DFT results

the gas-phase dissociative ionization e⁻ + AlH(OH) → AlH⁺ + OH + 2 e⁻ | ωB97M-V//ωB97X-D3(BJ) (remark: not checked against measurements) | minimum energy thermochemically required for the reaction at 0 K: 12.07 eV
dissociative attachment process e + FeH₂ → H⁻ + FeH in the gas phase | ωB97M-V//ωB97X-D3(BJ) (remark: not checked against measurements) | minimum energy thermochemically required for the reaction at 0 K: 1.96 eV
gaseous IrH(PF3), name: hydrido(trifluorophosphine)iridium | ωB97M-V//ωB97X-D3(BJ) | cation energy change on optimisation from the neutral molecule's geometry: -0.28 eV | change in anion energy upon geometry optimization from the neutral structure: -1.04 eV
clean (001) surface of C54-type TiSi₂, tricarbonyl(trimethylenemethane)ruthenium adsorbed on a full inhibitor layer of butylphosphonic acid (bound by BuPO3H2 → PC4H10O3* + H*; 3.8 per nm²), less one molecule per cell,, 1.57 nm² cell | r2SCAN+rVV10 (remark: not checked against measurements; the slab has a lower form) | adsorption energy for molecular (undissociated) adsorption, negative if favorable: -0.80 eV